BaAs2Bi [C2/m]; revTPSS (remark: doubtful: the gap is so narrow that the bands may be crossed or inverted); calculated direct gap Eg,dir 0.541 eV
LuAlO3 [P21/m], on the lattice of ScAlO3; TASK; calculated direct gap Eg,dir 7.040 eV
Pb4SSe2Te [P2/m]; r²SCAN; calculated direct gap Eg,dir 0.491 eV
Sc2SSe2 [Immm]; HSE12; calculated direct gap Eg,dir 2.196 eV
Mo2SSe2Te [Pm], (001)-plane biaxial strain: +2%; LDA (VWN); calculated direct gap Eg,dir 1.228 eV
NaKSeO4 [I-4]; DD-r2SCANH; calculated direct gap Eg,dir 9.217 eV
LiRhS2 (lithium rhodium sulfide) [P-3m1]; r2SCAN+D3(BJ); calculated direct gap Eg,dir 1.342 eV
Ba2Bi2O7 (barium bismuth oxide) [Imma]; GGA-PBEsol; calculated direct gap Eg,dir 0.490 eV